DFT results

DFT (PBEsol) predicts that In2GaAlP3Sb (space group Cm) (remark: without LO-TO splitting) has a top optical phonon of 383 cm-1.
r2SCAN meta-GGA gives Cd3MgS2Se2 (space group P3m1) a mean electron mass of 0.16 m_e.
PET-MAD-S 1.6 (machine-learned potential) gives Hg3SSe2 (space group Cmc21) a volume of 28.5 Å³/atom.
PET-OMat-S (machine-learned potential) gives BiSn6Au3Sb2 (space group C2/m) a volume of 26.9 Å³/atom.
r2SCAN+D3(BJ)-ATM gives Fr2NaGaCl6 (space group Fm-3m) a highest zone-centre vibration of the computed cell of 287.4 cm⁻¹.
r2SCAN meta-GGA gives Al2Co7 (space group P-3m1) a net moment of 1.33 μB/atom.
HSE06+D3(BJ) gives TaHf2Se4Te2 (space group P3m1) a bulk modulus of 43 GPa.
DFT (PBEsol) gives Cd2MgS3 (space group Immm) a bulk modulus of 83 GPa.
PET-OMAD-S (machine-learned potential) gives V2MoB6 (space group P6/mmm) an elastic constant C44 of 203.7 GPa, a Poisson's ratio (Hill average) of 0.212, a longitudinal speed of sound in a polycrystal of 9.164 km/s, a transverse speed of sound in a polycrystal of 5.542 km/s and an elastic Debye temperature of 912.8 K.
r2SCAN meta-GGA predicts that ZnPbCdMgSe4 (space group I-4) (-1% uniaxial strain along [110]) has a volume of 28.7 Å³/atom.
r2SCAN meta-GGA gives Zr3CoPtNiAl3 (space group P-6) a lattice constant a of 7.028 Å, a lattice constant c of 3.442 Å, a density of 7.526 g/cm³ and a mean distance to the nearest neighbour of 2.563 Å.
DFT-LDA predicts that VMnInF6 (space group P312) has a volume of 14.8 Å³/atom.
MS1 predicts that NaIrTe2 (space group P63/mmc) (+0.75% biaxial strain in the (0001) plane) has a volume of 26.0 Å³/atom.
r2SCAN meta-GGA gives CuPdSbO (space group P4/nmm) a calculated band gap of 0.00 eV.
r2SCAN+rVV10 predicts that rhombohedral As (-1% uniaxial strain along [11-20]) has a density of states within about 0.2 eV of the Fermi level of 0.080 states/eV per atom, an energy relative to the unstrained cell of 0.636 meV/atom and a uniaxial stress, positive in tension of -0.906 GPa.
HSEsol gives Rh2SrB2N (space group I4/mmm) (remark: without LO-TO splitting) a top optical phonon of 1205 cm-1.